| crystal | case | method | remark | length of the shortest adsorbate-to-surface I-Ru bond [angstrom] |
|---|---|---|---|---|
| HI adsorbed on a bare RuAl(110) slab | coverage 1.00 per nm², intact | rev-vdW-DF2 | at best metastable, as a reacted form is lower in r2SCAN+rVV10 | 2.75 |